Task: estimate the SevenNet-0+D3(BJ) (machine-learned potential) result for a 2D form of In2TeSe (space group P-3m1, #164) (number of layers: 2).
Answer: cleavage energy 0.29 J/m2

Q: What does rVV10 give for a 2D form of Pt3NiO8 (space group R-3m, #166) (1-layer)?
A: The cleavage energy is 0.46 J/m2.

Q: What does rVV10 give for a 2D form of WSSe (space group Pmma, #51) (number of layers: 2)?
A: The cleavage energy is 0.48 J/m2.

Q: What does optB88-vdW give for a sheet of TaWS3Te (space group Cm) (1 layer)?
A: The cleavage energy is 0.46 J/m2.

Task: estimate the r²SCAN+D3(BJ) result for a 2D form of MnS6F2 (space group C2/m, #12) (1-layer) (remark: not the ground state).
Answer: cleavage energy 0.41 J/m2

Q: What does vdW-DF-cx give for a 2D form of Pd2S3 (space group Pmmn, #59) (1-layer)?
A: The cleavage energy is 0.33 J/m2.

Task: estimate the r²SCAN+D3(BJ) result for a 2D form of ZrSe2Br2 (space group P-1, #2) (number of layers: 2).
Answer: cleavage energy 0.26 J/m2

Task: estimate the r²SCAN+rVV10 result for a sheet of Co2Te2ClBr (space group Pmm2) (1 layer).
Answer: cleavage energy 0.32 J/m2

Task: estimate the r²SCAN+D3(BJ) result for a 2D form of SnPtS3Se (space group Cm, #8) (number of layers: 2).
Answer: cleavage energy 0.36 J/m2

Task: estimate the rVV10 result for a sheet of TaMoSe4 (space group Pm) (1 layer).
Answer: cleavage energy 0.50 J/m2

Task: estimate the r²SCAN+D3(BJ) result for a sheet of ThNAt (space group P4/nmm) (3 layers).
Answer: cleavage energy 0.30 J/m2

Task: estimate the HSE06+D3 result for a 2D form of In8TeS2Se5 (space group Pm, #6) (1-layer).
Answer: cleavage energy 0.19 J/m2

Task: estimate the HSE06+D3 result for a 2D form of Ag2HfCl6 (space group P-31m, #162) (1-layer).
Answer: cleavage energy 0.14 J/m2

Task: estimate the rev-vdW-DF2 result for a 2D form of ZrSnTe4 (space group Cmc21, #36) (number of layers: 2).
Answer: cleavage energy 0.36 J/m2

Task: estimate the r²SCAN+rVV10 result for a 2D form of AlB2N3 (space group P63/mcm, #193) (number of layers: 5).
Answer: cleavage energy 0.32 J/m2

Q: What does r²SCAN+D3(BJ) give for a 2D form of InGa2Te3 (space group C2/m, #12) (number of layers: 2)?
A: The cleavage energy is 0.26 J/m2.

Task: estimate the HSE06+D3 result for a 2D form of InSeF (space group C2/m, #12) (number of layers: 2).
Answer: cleavage energy 0.19 J/m2

Q: What does rVV10 give for a 2D form of NbMoSe4 (space group C2/m, #12) (number of layers: 3)?
A: The cleavage energy is 0.52 J/m2.

Q: What does HSE06+D3 give for a sheet of Mo4Se7S (space group R3m) (1 layer)?
A: The cleavage energy is 0.34 J/m2.

Task: estimate the HSE06+D3 result for a sheet of AsSe2 (space group C2) (2 layers).
Answer: cleavage energy 0.22 J/m2

Q: What does r²SCAN+D3(BJ) give for a 2D form of PtPd2Te3Se3 (space group R3, #146) (number of layers: 2)?
A: The cleavage energy is 0.74 J/m2.

Task: estimate the rVV10 result for a sheet of Pd5BiSe2 (space group I4/mmm) (1 layer).
Answer: cleavage energy 0.61 J/m2

Task: estimate the rVV10 result for a 2D form of PtTeCl2 (space group P-1, #2) (1-layer).
Answer: cleavage energy 0.41 J/m2

Q: What does r²SCAN+D3(BJ) give for a sheet of MgBrAt (space group C2/m) (2 layers)?
A: The cleavage energy is 0.21 J/m2.